1. Be₂CdZn₃Te₆ in P3m1, sheared by +1.5% between the [11̄00] and [112̄0] axes: DFT-r2SCAN E_strained − E_unstrained 0.523 meV/atom, shear stress 0.404 GPa
2. TaNb₅S₆ in P3̄1m, +3% equibiaxial strain in (0001): DFT (LDA) (remark: doubtful) E_strained − E_unstrained 25.17 meV/atom
3. Hf2S3Se in Pm, -1.5% biaxial strain in the (100) plane: r2SCAN+D3(BJ)-ATM E_strained − E_unstrained 5.659 meV/atom, average in-plane stress (tensile positive) -2.651 GPa
4. Rb2CuAgZn2Se4 in C2/m, -0.8% uniaxial strain along [100]: DFT-r2SCAN E_strained − E_unstrained 0.160 meV/atom, longitudinal stress in uniaxial tension (+) or compression (−) -0.237 GPa
5. Mg2SeTe in I-42d, +1.2% biaxial strain in the (001) plane: DFT-PBEsol E_strained − E_unstrained 0.920 meV/atom, average in-plane stress (tensile positive) 0.410 GPa
6. BeGeN₂ in I4̄2d, +1.6% equibiaxial strain in (100): DFT-PBEsol E_strained − E_unstrained 4.525 meV/atom, average in-plane stress (tensile positive) 5.192 GPa
7. RbYS2 in P63/mmc, +1.5% biaxial strain in the (10-10) plane: r2SCAN-L E_strained − E_unstrained 3.142 meV/atom, average in-plane stress (tensile positive) 1.362 GPa
8. In₂GeTe in I4̄2d, -1.6% equibiaxial strain in (001): DFT-PBEsol E_strained − E_unstrained 3.008 meV/atom, average in-plane stress (tensile positive) -0.951 GPa
9. GaAl3AsSb3 in R3m, -1.5% uniaxial strain along [1-100]: DFT-PBEsol E_strained − E_unstrained 1.614 meV/atom, longitudinal stress in uniaxial tension (+) or compression (−) -1.254 GPa
10. rock-salt SrO, -2.4% equibiaxial strain in (110): DFT-PBEsol E_strained − E_unstrained 12.54 meV/atom, average in-plane stress (tensile positive) -4.931 GPa
11. BaIrGe in P4/nmm, +3% equibiaxial strain in (001): DFT-PBEsol (remark: doubtful) E_strained − E_unstrained 13.98 meV/atom
12. SrMgAgSn₂ in I4̄m2, uniaxial strain ε = -3% along [001]: SevenNet-l3i5 (machine-learned potential) E_strained − E_unstrained 2.737 meV/atom, longitudinal stress in uniaxial tension (+) or compression (−) -1.074 GPa
13. Bi₂O₂S in Pnnm, uniaxial strain ε = -0.5% along [001]: DFT-PBEsol E_strained − E_unstrained 0.167 meV/atom, longitudinal stress in uniaxial tension (+) or compression (−) -0.638 GPa
14. BaSrScNbO6 in Cm, -0.5% biaxial strain in the (001) plane: DFT-r2SCAN E_strained − E_unstrained 0.663 meV/atom, average in-plane stress (tensile positive) -1.567 GPa
15. ilmenite LiNbO₃, -1% equibiaxial strain in (112̄0): optB88-vdW E_strained − E_unstrained 1.132 meV/atom, average in-plane stress (tensile positive) -1.606 GPa
16. CdZn₅SSe₅ in Cm, sheared by +1.2% between the [001] and [010] axes: PET-OMAD-S (machine-learned potential) E_strained − E_unstrained 0.244 meV/atom, shear stress 0.278 GPa
17. KNbO3 in P4mm, +2% uniaxial strain along [001]: DFT-PBEsol E_strained − E_unstrained 1.682 meV/atom, longitudinal stress in uniaxial tension (+) or compression (−) 1.885 GPa
18. SrLa₂SnO₆ in R3̄, uniaxial strain ε = -3% along [112̄0]: DFT-PBEsol E_strained − E_unstrained 6.326 meV/atom, longitudinal stress in uniaxial tension (+) or compression (−) -4.228 GPa
19. chalcopyrite BeSiN₂, +2% (110) biaxial strain, out-of-plane dimension fixed: DFT-r2SCAN E_strained − E_unstrained 11.98 meV/atom, average in-plane stress (tensile positive) 11.46 GPa
20. ordered Sr₀.₂₅Ca₀.₇₅O in Pm3̄m, +3% (001) biaxial strain, out-of-plane dimension fixed: r2SCAN+D3(BJ)-ATM E_strained − E_unstrained 20.49 meV/atom, average in-plane stress (tensile positive) 6.877 GPa
21. Zn₄InGaO₇ in P6₃/mmc, -1.2% equibiaxial strain in (0001): DFT-PBEsol E_strained − E_unstrained 2.895 meV/atom, average in-plane stress (tensile positive) -3.347 GPa
22. MgZnGeS₄ in I4̄, uniaxial strain ε = -1.2% along [110]: PET-OMat-S+D3(BJ) (machine-learned potential) E_strained − E_unstrained 0.637 meV/atom, longitudinal stress in uniaxial tension (+) or compression (−) -0.816 GPa
23. weberite-type La3TaO7 in Cmcm, -2% uniaxial strain along [010]: DFT-PBEsol E_strained − E_unstrained 2.657 meV/atom, longitudinal stress in uniaxial tension (+) or compression (−) -2.930 GPa
24. BeCdSe₂ in Cm, -0.75% equibiaxial strain in (010): DFT-PBEsol E_strained − E_unstrained 0.947 meV/atom, average in-plane stress (tensile positive) -0.930 GPa
25. K₄GaBr₅ in I4, +3% (001) biaxial strain, out-of-plane dimension fixed: WC E_strained − E_unstrained 7.306 meV/atom, average in-plane stress (tensile positive) 1.023 GPa
26. Ca₂Cu₂AsSb in P6̄m2, -2.4% equibiaxial strain in (101̄0): MACE-MPA-0 (machine-learned potential) E_strained − E_unstrained 8.725 meV/atom, average in-plane stress (tensile positive) -2.737 GPa
27. KSr₂O₆I in R3̄, +1.5% equibiaxial strain in (112̄0): SevenNet-l3i5 (machine-learned potential) (remark: doubtful: the cells may differ in a second way, such as a distortion that only some of them made, so their differences needn't come from the stated change) E_strained − E_unstrained 1.932 meV/atom, average in-plane stress (tensile positive) 0.792 GPa
28. ordered Al₀.₅In₀.₅N in P4̄m2, uniaxial strain ε = +3% along [100]: SOGGA11 E_strained − E_unstrained 6.750 meV/atom, longitudinal stress in uniaxial tension (+) or compression (−) 5.539 GPa
29. BaAlGaB₂O₇ in R3, uniaxial strain ε = -1.2% along [112̄0]: DFT-PBEsol E_strained − E_unstrained 0.747 meV/atom, longitudinal stress in uniaxial tension (+) or compression (−) -1.345 GPa
30. η-AuSn₄ in Ccce, -1.6% equibiaxial strain in (010): DFT-r2SCAN (remark: doubtful) E_strained − E_unstrained 4.164 meV/atom
31. YHOSe in P2₁/m, -1.5% equibiaxial strain in (001): WC E_strained − E_unstrained 3.250 meV/atom, average in-plane stress (tensile positive) -2.069 GPa
32. LaPbSbO6 in P312, -1% biaxial strain in the (11-20) plane: DFT-r2SCAN E_strained − E_unstrained 1.566 meV/atom, average in-plane stress (tensile positive) -1.691 GPa